Calculated properties

[RPBE//rev-vdW-DF2] the reaction SiH2Cl2* → SiHCl2* + H* on Si-terminated NbSi2(10-12) precovered with 16.3 F per nm², 1.53 nm² cell (remark: the layer has a lower arrangement that the search missed; the surface itself rearranges; counts from the reactant's rearranged layer; may include a further rebuilding of the surface; no saddle, and the path may rise further; the top lies below the separated reactants or products): apparent activation energy along the proposed path, relative to the reactant in the gas phase = 1.49 eV
[RPBE] a single Co adatom on one layer of pseudomorphic Cu on Rh(111) (remark: not checked against measurements; the added element's arrangement is assumed): lowest-barrier direction's hop activation energy = 0.070 eV, activation barrier for atomic exchange between the adatom and the surface layer = 0.558 eV
[r2SCAN+rVV10] single Nb atom on S-deficient freestanding monolayer 1T-TiS2, one S atom removed from the top surface, adsorbed state for incidence from below (remark: this method missed its lab check): z (mid-plane of the sheet = 0) = -2.05 Å
[TASK] O on N's site with added H near the interface of Al2O3 on Al0.25Ga0.75N(0001), in the Al0.25Ga0.75N, 3.6 Å away from interface 1 with Al2O3, gallium face (0001) (remark: one site in one model; the same calculation in HSE06 missed its lab check): +2/0 trap level above the Al0.25Ga0.75N valence band edge = 1.81 eV
[PBEsol on HSE06 geometries] bixbyite indium oxide, complex formed by tungsten on the indium site and an indium vacancy, charge +1, spin 1/2, on the In site with 6 O at a mean 2.18 Å and the In site with 6 O at a mean 2.19 Å, about C1 symmetry, nucleus: W with 6 O at 1.78 to 2.15 Å, part of the defect, 5.44 Å from the atom with the most spin (remark: this charge is never the stable one): atomic spin population (Voronoi partitioning) = 0.000 electrons
[DFT-r2SCAN] cubic nickel disilicide (Fm-3m), vacancy-mediated migration of sodium, replacing silicon, with a silicon-site vacancy as its partner (remark: not checked against measurements): Eb(solute–vacancy), with Eb > 0 for attraction = 0.06 eV
[a mean-field microkinetic model on rev-vdW-DF2 (worse than guessing on published processes)] NiSi thermal ALD (allyl(cyclopentadienyl)nickel pulse, then SiH2Cl2 pulse) on the Ni/Si-terminated (010) face of NiSi, axes b < a < c, doses: 10 Pa for 2 s then 100 Pa for 10 s, with 5 s purges (remark: this model missed its lab check; growth from the precursor alone may be false; the precursor already loosens a ligand as it lands; the model has no sink for the precursor's carbon, so any that stays limits growth; some by-products' volatility is assumed; saturation is unsure, as dense layers rebuild the surface; self-limited growth, off the film's composition, with solid SiC favoured; the amount may depend on the film's assumed reach): net Ni loading per cycle at T = 400 °C = 25 atoms/nm², net Si loading per cycle at T = 400 °C = 50 atoms/nm²
[r2SCAN on HSE06 geometries] ordered Hf0.5Zr0.5O2 (Pc), complex formed by gallium on the hafnium site and tungsten on the hafnium site, polar orthorhombic phase, Hf and Zr in alternate (001) planes, charge 0, spin 1/2, about C1 symmetry, nucleus: Zr with 7 O at 2.02 to 2.32 Å, 3.46 Å from the atom with the most spin (remark: hardly checked against measurements for such a metal; the isotropic part lacks core polarization; in a test radical the isotropic part was over 25% off the all-electron value): ⁹¹Zr dipolar hyperfine term T (A∥ = a_iso + 2T) = 0.44 MHz
[r2SCAN+rVV10] lutetium-doped Hf0.5Zr0.5O2 in the polar Pca2_1 phase, Lu on 6.25% of cation sites with compensating V_O on 1.56% of O sites, (001) film, +2% biaxial strain, Hf15Zr15Lu2O63 SQS cell, homogeneous polarization switching with polar and spacer layers interchanged: volume per cation at the transition state = 34.89 Å3, calculated bandgap energy (at the transition state) = 3.90 eV
[rev-vdW-DF2] clean Ir(111) surface, band of the bend of CH bonded to two C and Ir (mixed with the C-C stretch of CH bonded to two C and Ir; the 4th highest in wavenumber of 5 such; 4 modes per cell) at the reacting site after the step RuCp2 → Ru(C5H5)* + C5H5*, in-plane cell area of 1.0 nm² (remark: not checked against measurements; the product may have lower forms): integrated IR absorption intensity per cell, polarised along the surface normal = 0.1 km/mol
[harmonic transition-state theory on rev-vdW-DF2] the reaction MoO(C6H6)* → MoO* + C6H6* on Mo(110) (remark: this method missed its lab check on barriers; an adsorbate's ring lies on the surface, and has nearly left its metal; the saddle has no imaginary mode on a rigid slab): log10 k_fwd (s⁻¹) at 200 °C = 6.1, log10 k_fwd (s⁻¹) at 300 °C = 7.3, log10 k_fwd (s⁻¹) at 400 °C = 8.1
[rev-vdW-DF2 with spin-orbit coupling] bilayer of H-WSTe (S-W-Te from the bottom) in AbA CaC stacking, site order: bottom to top, uppercase = anion (remark: not checked against measurements; rough, as the gap is nearly or fully closed): highest valence-band energy minus the top-side vacuum energy, at 0.03 of the way from the Γ point to the K point = -3.321 eV, VBM weight on layer 1 from the bottom = 97 %, VBM weight on layer 2 from the bottom = 3 %, conduction band edge at a fraction 0.56 of the path from Γ to K with respect to the vacuum level above the slab = -3.347 eV, layer-projected weight of the conduction band minimum (CBM) on layer 1 from the bottom = 4 %, layer-projected weight of the conduction band minimum (CBM) on layer 2 from the bottom = 96 %